r2SCAN+rVV10 gives CsMnOSe (P4/nmm) (lattice fixed to that of TlMnOSe) a mean density of states in a window of roughly ±0.2 eV centred on E_F of 0.656 states/eV per atom, a spin polarization near E_F of 99.09 % and a largest on-site spin moment of 3.989 μ_B. PBEsol+SOC predicts that W3Au (Pm-3n) has a mean density of states in a window of roughly ±0.2 eV centred on E_F of 0.773 states/eV per atom. HISS predicts that Ca4CdNi4 (C2/m) (lattice fixed to that of Ca4Ni4Ga) has a mean density of states in a window of roughly ±0.2 eV centred on E_F of 0.342 states/eV per atom. LAK predicts that Mg4Pd3Cd (R-3m) has a mean density of states in a window of roughly ±0.2 eV centred on E_F of 0.348 states/eV per atom. GGA-PBEsol gives Al3Ni2U (P6/mmm) (remark: not the ground state) a mean density of states in a window of roughly ±0.2 eV centred on E_F of 1.187 states/eV per atom, a spin polarization near E_F of 57.55 % and a largest on-site spin moment of 1.557 μ_B. GGA-PBEsol gives Co2Rh3V3 (Immm) (under 8 GPa pressure) a mean density of states in a window of roughly ±0.2 eV centred on E_F of 1.108 states/eV per atom, a spin polarization near E_F of 0.75 % and a largest on-site spin moment of 0.329 μ_B. optB88-vdW gives C2Mo2Ta (R-3m) a mean density of states in a window of roughly ±0.2 eV centred on E_F of 0.490 states/eV per atom. MN12-L gives Mg4Pt2Ag (R-3m) (-2.4% biaxial strain in the (0001) plane, other dimensions held) a mean density of states in a window of roughly ±0.2 eV centred on E_F of 0.352 states/eV per atom.